Simulation summary

According to r2SCAN+rVV10, the reaction Si* + 4 Hacac(g) → Si vacancy holding 4 H + Si(acac)4(g) at a top Si atom (originally bonded to 4 O) on amorphous SiO2 with 1.4 free OH groups per square nanometre (1.45 nm² surface cell) (remark: this method missed its lab check on which materials etch; a state may be metastable; another Si also takes a fifth neighbour, which the equation doesn't show; one patch of a glass that a learned potential made; the site is in a strained three-membered ring; the surface is metastable, as it has a lower form) has an overall reaction energy per atom removed of -1.51 eV.